First-principles data

Within DFT-PBEsol, Mg$_3$Ge$_2$ (space group P4$_3$2$_1$2) is found to have a unit-cell edge length a of 5.322 Å and a unit cell dimension c of 13.84 Å.
Within DFT-r2SCAN, YCuSi (space group P-6m2) is found to have a unit-cell edge length a of 4.009 Å and a unit cell dimension c of 4.060 Å.
AlSeAt (space group C2/m) was studied in r²SCAN+D3(BJ), where its unit-cell edge length a equals 15.01 Å, its b lattice parameter equals 3.961 Å and its unit cell dimension c equals 7.194 Å.
Sc3SiSe (space group P21/m) was studied in DFT-r2SCAN, where its unit-cell edge length a equals 7.630 Å, its b lattice parameter equals 3.783 Å, its unit cell dimension c equals 7.643 Å, its crystal density equals 3.656 g/cm^3, its ⟨d$_{NN}$⟩ equals 2.711 Å and its β (conventional cell) equals 95.13 °.
Pd$_3$Pt$_2$ (space group I4/mmm) was studied in DFT-r2SCAN, where its unit-cell edge length a equals 2.769 Å and its unit cell dimension c equals 19.60 Å.
Within DFT-r2SCAN, a Ta substitutional on Ga in chalcopyrite CGSe (1 of 10 replaced) is found to have a unit-cell edge length a of 5.612 Å, a unit cell dimension c of 11.17 Å, an average of the 4 shortest interatomic distances from the doping site of 2.506 Å and a lattice volume change on a per-atom basis of 0.797 %.
SnAg$_2$RaS$_4$ (space group I222) was studied in DFT-r2SCAN, where its unit-cell edge length a equals 6.830 Å, its b lattice parameter equals 7.368 Å and its unit cell dimension c equals 8.397 Å.
In$_2$AuNiPd (space group P3m1) was studied in DFT-r2SCAN, where its unit-cell edge length a equals 4.426 Å, its unit cell dimension c equals 10.73 Å, its crystal density equals 10.80 g/cm^3, its ⟨d$_{NN}$⟩ equals 2.591 Å and its minimum atomic pair distance r$_{min}$ equals 2.526 Å.
GaCo$_3$C (space group Pm-3m) was studied in DFT-r2SCAN, where its unit-cell edge length a equals 3.695 Å.
Within DFT-r2SCAN, Ga$_4$In$_4$As$_7$Sb (space group Pm) is found to have a unit-cell edge length a of 7.273 Å, a b lattice parameter of 4.193 Å and a unit cell dimension c of 13.84 Å.
AgPdK$_5$O$_2$ (space group P4/mmm) was studied in DFT-r2SCAN, where its unit-cell edge length a equals 5.317 Å, its unit cell dimension c equals 9.231 Å, its crystal density equals 2.811 g/cm^3, its ⟨d$_{NN}$⟩ equals 2.571 Å and its mean nearest-neighbour (NN) distance of palladium for a coordination number of 2 equals 2.059 Å.
Within DFT-r2SCAN, a Co substitutional on Cu in Cu$_2$YCa$_2$ (space group P4/mbm) (1 of 12 replaced) is found to have a unit-cell edge length a of 7.434 Å, a unit cell dimension c of 4.489 Å, an average distance from the dopant site to its nearest neighbor of 2.413 Å and a lattice volume change on a per-atom basis of -0.934 %.
Lu substituting for Ca in CaCuO2 (space group P4/mmm) (1 in 8) was studied in DFT-r2SCAN, where its unit-cell edge length a equals 3.856 Å, its unit cell dimension c equals 3.145 Å, its average of the 8 shortest interatomic distances from the doping site equals 2.385 Å and its lattice volume change on a per-atom basis equals -0.142 %.
RhIr$_3$ (space group P4/mmm) was studied in DFT-r2SCAN, where its unit-cell edge length a equals 2.710 Å and its unit cell dimension c equals 7.669 Å.
Within DFT-HSE06, a Pb substitutional on Sn in SnNa$_2$Br$_4$ (space group Cmmm) (1 of 4 replaced) is found to have a unit-cell edge length a of 8.523 Å, a b lattice parameter of 12.26 Å, a unit cell dimension c of 4.323 Å, an average of the 6 shortest interatomic distances from the doping site of 3.028 Å and a lattice volume change on a per-atom basis of 0.449 %.
Within DFT-PBEsol, a Mg substitutional on Ge in cristobalite-like germanium(IV) selenide (space group I-42d) (x_Mg = 10%) (remark: doubtful: the cell's symmetry or starting geometry may have kept it from a lower structure) is found to have a unit-cell edge length a of 5.514 Å, a unit cell dimension c of 10.12 Å, an average of the 4 shortest interatomic distances from the doping site of 2.574 Å and a lattice volume change on a per-atom basis of -4.503 %.